| compound | case | theory | remark | ⁷¹Ga quadrupole coupling C_Q (eQV_zz/h) [MHz] |
|---|---|---|---|---|
| amorphous InGaZnO4 of low density (5.53 g/cm³) | Ga atom (bonded to 4 O; 3.88 Å from the defect) at an O vacancy (charge 0; the missing O was bonded to 2 Ga and 2 Zn; nearest metals Ga at 1.2 Å, Zn at 1.8 Å, Zn at 1.9 Å, Ga at 2.6 Å and Ga at 2.9 Å) | HSE06 on r²SCAN geometries | such values missed their lab check; a learned potential made the glass | -7.8 |